Computed values

1. FeIn₈La₂ (P4/mmm), potassium replacing lanthanum, 1 out of 8: HISS (remark: not the ground state) average DOS within approximately ±0.4 eV of the Fermi level 0.363 states/eV per atom, spin polarization P close to the Fermi level -1.08 %, max. atomic spin moment ms 3.177 Bohr magnetons
2. Ba₂IrO₆ (P6₃mc), iron replacing iridium, 1 out of 4: HSE12 average DOS within approximately ±0.4 eV of the Fermi level 0.190 states/eV per atom, spin polarization P close to the Fermi level -37.20 %, net magnetic moment of the simulation cell (spin only) 5.39 Bohr magnetons, max. atomic spin moment ms 2.234 Bohr magnetons
3. 9R-barium ruthenate (R-3m), platinum replacing ruthenium (site 1 of 2), 1 out of 6: DFT (r2SCAN) average DOS within approximately ±0.4 eV of the Fermi level 0.562 states/eV per atom
4. Sc₄Zn (I4/mmm): vdW-DF-cx average DOS within approximately ±0.4 eV of the Fermi level 1.501 states/eV per atom
5. AlB2-type manganese diboride, zinc replacing manganese, 1 out of 8: PBEsol+SOC average DOS within approximately ±0.4 eV of the Fermi level 0.299 states/eV per atom, net magnetic moment of the simulation cell (spin only) 3.827 Bohr magnetons, max. atomic spin moment ms 2.681 Bohr magnetons, maximum absolute local orbital moment 0.009 Bohr magnetons
6. InSb₂ (P6/mmm): DFT-PBEsol average DOS within approximately ±0.4 eV of the Fermi level 0.526 states/eV per atom
7. Co₉MoTi₂ (R3m): DFT (r2SCAN) average DOS within approximately ±0.4 eV of the Fermi level 0.983 states/eV per atom
8. Co₃Nb₂Sn (P6₃/mmc): r²SCAN+rVV10 average DOS within approximately ±0.4 eV of the Fermi level 1.244 states/eV per atom
9. Nb₅Te₄ (I4/m), iodine replacing tellurium, 1 out of 12: DFT-PBEsol (remark: doubtful: it relaxed to a cell whose proportions differ from the given one's by over 8%) average DOS within approximately ±0.4 eV of the Fermi level 0.653 states/eV per atom
10. YIrPtSi2 (P4/nmm): hybrid DFT (HSE06) average DOS within approximately ±0.4 eV of the Fermi level 0.254 states/eV per atom
11. RhPt2Cu8 (C2/m), neutral Rh-on-Cu antisite (site 4 of 4), 33-atom cell: hybrid DFT (HSE06) average DOS within approximately ±0.4 eV of the Fermi level 0.340 states/eV per atom
12. Ta5Ga2C3 (R-3m): DFT-PBEsol average DOS within approximately ±0.4 eV of the Fermi level 0.277 states/eV per atom
13. BaO₁₂W₄ (Im-3m), tin replacing tungsten, 1 out of 8: DFT (r2SCAN) average DOS within approximately ±0.4 eV of the Fermi level 0.089 states/eV per atom
14. Al₄In₂N₃P₃ (Cm), selenium replacing phosphorus (next to 2 Al and 2 In), doped with 16.7% selenium: OFR2 average DOS within approximately ±0.4 eV of the Fermi level 0.138 states/eV per atom
15. TiS₂ (titanium disulfide) (P4₂/mnm): DFT-PBEsol average DOS within approximately ±0.4 eV of the Fermi level 0.220 states/eV per atom, elastic stiffness constant C11 80.60 GPa, elastic stiffness constant C12 132.9 GPa, elastic stiffness constant C13 63.15 GPa, elastic stiffness constant C33 149.7 GPa, elastic stiffness constant C44 49.51 GPa
16. Pt₆SbZn (P4/mmm), silver replacing platinum (next to 8 Pt, 2 Sb and 2 Zn), 1 out of 24: DFT (LDA) average DOS within approximately ±0.4 eV of the Fermi level 0.467 states/eV per atom
17. Co₄CuNb (F-43m), iridium replacing cobalt, 1 out of 16: vdW-DF average DOS within approximately ±0.4 eV of the Fermi level 1.252 states/eV per atom, spin polarization P close to the Fermi level -47.36 %, net magnetic moment of the simulation cell (spin only) 11.95 Bohr magnetons, max. atomic spin moment ms 0.925 Bohr magnetons
18. TaN (P-62m): MS-B86bl average DOS within approximately ±0.4 eV of the Fermi level 0.112 states/eV per atom
19. Co₅FeGa₂ (I4/mmm): r²SCAN+rVV10 average DOS within approximately ±0.4 eV of the Fermi level 0.604 states/eV per atom, spin polarization P close to the Fermi level -47.31 %, max. atomic spin moment ms 3.067 Bohr magnetons
20. Hf3Zr3C4N2 (P-3m1), neutral Hf vacancy (next to 6 C), 36-atom cell: DFT-PBEsol average DOS within approximately ±0.4 eV of the Fermi level 0.232 states/eV per atom
21. Pt₃Se₆TaTe₂ (P3m1), gallium replacing platinum (site 1 of 3), 1 out of 9: BEEF-vdW average DOS within approximately ±0.4 eV of the Fermi level 0.401 states/eV per atom
22. OZr₃ (R-3c), palladium replacing zirconium, 1 out of 24: hybrid DFT (HSE06) average DOS within approximately ±0.4 eV of the Fermi level 0.424 states/eV per atom
23. Nb₃Se₄ (P6₃/m): r²SCAN+D3(BJ) average DOS within approximately ±0.4 eV of the Fermi level 0.397 states/eV per atom
24. Al₃Pd₅ (Pbam), cadmium replacing palladium (next to 6 Al and 7 Pd), doped with 5% cadmium: DFT-PBEsol average DOS within approximately ±0.4 eV of the Fermi level 0.346 states/eV per atom
25. NbTe₄W (P-3m1), neutral vacant niobium site, periodic cell with 48 atoms: rev-vdW-DF2 (remark: doubtful: the cells may differ in a second way, such as a distortion that only some of them made, so their differences needn't come from the stated change) average DOS within approximately ±0.4 eV of the Fermi level 0.425 states/eV per atom
26. Ca2Ni3AgSb4 (P-4m2), Au substituting for Ag, 1 in 4: OFR2 average DOS within approximately ±0.4 eV of the Fermi level 0.481 states/eV per atom
27. Al₂Cu₃Y (Cmmm), neutral vacant copper site (8-fold site), periodic cell with 36 atoms: hybrid DFT (HSE06) average DOS within approximately ±0.4 eV of the Fermi level 0.333 states/eV per atom
28. Pd₃Se₄ (I4₁/amd), chlorine replacing selenium, 1 out of 16: DFT (LDA) average DOS within approximately ±0.4 eV of the Fermi level 0.548 states/eV per atom
29. ordered TiPdNiIn₀.₅Al₀.₅ (P-4m2), neutral vacant titanium site (8-fold site), periodic cell with 32 atoms: r²SCAN+rVV10 average DOS within approximately ±0.4 eV of the Fermi level 0.687 states/eV per atom
30. PdRu₅Zr₆ (Immm): DFT-PBEsol average DOS within approximately ±0.4 eV of the Fermi level 0.582 states/eV per atom, polycrystalline shear modulus in the Voigt-Reuss-Hill approximation 61.69 GPa, polycrystalline Young's modulus (Hill) 167.0 GPa, Poisson's ratio (Voigt–Reuss–Hill average) 0.353, longitudinal sound speed in the polycrystalline material 5.378 km s⁻¹, shear sound speed (polycrystalline) 2.562 km s⁻¹
31. AuLa₂Si₂Zn (P-6m2), yttrium replacing lanthanum, 1 out of 8: hybrid DFT (HSE06) average DOS within approximately ±0.4 eV of the Fermi level 0.529 states/eV per atom
32. Al₂CMo₃ (P4₁32), copper replacing molybdenum, 1 out of 12: DFT-PBEsol average DOS within approximately ±0.4 eV of the Fermi level 0.559 states/eV per atom